Calculated properties

[HSEsol] pseudowollastonite-type strontium metasilicate, neutral oxygen vacancy (V_{O}), O-rich conditions: defect formation energy = 5.8 eV
[r²SCAN] In3CuSb2Te2 (P-4m2), neutral copper vacancy (V_{Cu}), Cu-rich conditions: defect formation energy = 0.3 eV